Computed values

We ran r²SCAN+U on Rb3CrO(CO3)2 in P2/m and found that its E_form is -1.92 eV/atom.
When orthorhombic cesium manganese chloride (CsMnCl₄) in Cmcm, no. 63 is calculated with r²SCAN+U+rVV10, the E_form is -1.61 eV/atom.
When trigonal beryllium aluminum boride (BeAlB) in P3̄m1, no. 164 is calculated with DFT (r2SCAN), the shear modulus G is 140 GPa and the modulus of elasticity in tension is 316 GPa.
We ran r²SCAN with spin-orbit coupling on cubic rubidium barium iridium hydride (RbBaIrH₆) in F4̄3m, no. 216 and found that its single-axis share of the spin texture at the conduction band minimum in r²SCAN is 50 %, its r²SCAN-calculated overall uniaxial share of spin polarisation at the conduction band edge is 33 % and its valley splitting at the valence band maximum (r2SCAN) is 0.000 meV.
We ran r²SCAN+rVV10 on Tl2HgI4 in Pbam and found that its volume is 40.0 Å^3/atom.
When wurtzite lithium chloride is calculated with r²SCAN0, the total magnetic moment per atom is 0.00 Bohr magnetons per atom.
We ran r²SCAN+rVV10 on rhombohedral Hf₂CO₂ in R3̄m, no. 166 and found that its total magnetic moment per atom is 0.00 Bohr magnetons per atom.
When orthorhombic scandium platinum germanide (Sc₂Pt₃Ge₂) in Pbam, no. 55 is calculated with DFT (r2SCAN), the E_form is -1.09 eV/atom.
When Bi2PdO4 in P4mm is calculated with hybrid DFT (HSE06), the theoretical direct band gap is 1.73 eV.
We ran DFT (r2SCAN) on orthorhombic gadolinium cobalt boride (GdCoB₄) in Pbam, no. 55 and found that its volume is 9.7 Å^3/atom.
We ran hybrid DFT (HSE06) on EuSi(PO4)2 in C2/m and found that its maximum local magnetic moment is 6.85 μB, its μ_0M is 0.57 T and its energy of the lowest non-ferromagnetic order relative to the ferromagnetic state is 0.0 meV per magnetic atom.
We ran hybrid DFT (HSE06) on tetragonal yttrium aluminum nitride (YAlN₂) in P4/nmm, no. 129 and found that its theoretical VBM–CBM gap is 0.79 eV.
When hexagonal barium actinium oxide (BaAc₂O₄) in P6₃/mmc, no. 194 is calculated with DFT (r2SCAN), the E_form is -3.33 eV/atom.
When NbAs in I41md is calculated with r²SCAN+rVV10, the D_calc is 7.99 g cm⁻³, the formation energy ΔE_cp relative to the most competing phases is -118 meV/atom, the cohesive energy is 5.73 eV/atom and the DOS at E_F is 0.06 per eV per atom. Experiment gives it a density of 7.93 g/cm³ (tetragonal).
We ran r²SCAN+rVV10 on orthorhombic lithium manganese aluminum phosphide (Li₂Mn₂AlP₃) in Imm2, no. 44 and found that its theoretical VBM–CBM gap is 0.50 eV.
We ran r²SCAN+U on rhombohedral bismuth nickel oxide (BiNiO₃) in R3c, no. 161 and found that its volume is 11.6 Å^3/atom.